DFT results

formula	case	theory	remark	result
W(110) (clean surface)	reaction MoCl5 → MoCl4* + Cl* at a full inhibitor layer of methanethiol (bound by MeSH → CH3S* + ½ H2; 8.1 per nm²), less one molecule per cell,, in-plane cell area 1.48 nm²	r2SCAN+rVV10	the reference layer relaxed to a lower form	Bader charge on the reacting W atom in the transition state 0.33 e; Bader charge on the reacting Mo atom in the transition state 1.65 e; Bader charge on the reacting Cl atom in the transition state -0.66 e
amorphous WO3 with 4.1 × 10¹⁴ OH/cm² (model of W native oxide)	reaction C2H3O2* + H2O → AcOH + OH* at a full inhibitor layer of acetic acid (bound by AcOH + OH* → C2H3O2* + H2O; 3.4 per nm²), in-plane cell area 1.46 nm²	r2SCAN+rVV10	one patch of a glass that a learned potential made	Bader charge on the reacting W atom in the transition state 3.15 e; Bader charge on the reacting H atom in the transition state 0.67 e
α-cristobalite SiO2(101) surface with a single-silanol density of 4.9 nm⁻²	reaction O-WCl4* + SiH4 → O-WHCl3* + SiH3Cl (ligand swap with a co-reactant; following O-H* + WCl5 → O-WCl4* + HCl; the grafted W is bonded to one O and one OH of the surface), in-plane supercell area 1.63 nm²	r2SCAN+rVV10	-	Bader charge on the reacting W atom in the transition state 2.36 e; Bader charge on the reacting Cl atom in the transition state -0.63 e; Bader charge on the reacting Si atom in the transition state 2.78 e; Bader charge on the reacting H atom in the transition state -0.55 e